* Sr₃NbN₃ (#63), on the lattice of Ca3NbN3: DFT (PBEsol) bulk modulus B0 136 GPa
* MgGa₂HfO₆ (#146): WC calculated bandgap energy 3.63 eV
* B₅Al₃PSb₇ (#25), -2.4% uniaxial strain along [100]: MACE-MPA-0 (machine-learned potential) energy difference ΔE with respect to the unstrained lattice 3.542 meV per atom, uniaxial stress (tension positive) -2.223 GPa
* PbMoF6 (P312), -1.5% uniaxial strain along [0001]: LAK max. atomic spin moment ms 1.702 Bohr magnetons